DFT results

| Crystal | System | Functional | Remark | s-projected atomic spin population (PAW sphere) [electrons] |
|---|---|---|---|---|
| InGaZnO4 in the amorphous state | H atom (neighbours Zn at 1.72 Å (which has 3 O), Zn at 1.81 Å (4 O); nearest O at 2.46 and 2.49 Å; H at 2.21 Å) with the most spin in its sphere at an O vacancy holding two H (charge +1; as two H on metals; the missing O was bonded to 1 Ga and 3 Zn; nearest metals Zn at 1.8 Å, Zn at 1.9 Å, Zn at 2.6 Å, Ga at 3.1 Å and In at 3.4 Å) | LAK on r²SCAN geometries | a learned potential made the glass; the structure isn't a minimum in HSE06; this form is never the stable one in HSE06 | 0.182 |